DFT results

1. ordered Mg0.5Hg0.5Se (P3m1, trigonal), (11-20) surface, top layer MgHgSe2, then MgHgSe2, from the bulk band edges: r²SCAN+rVV10 E_vac − E_CBM 5.0 eV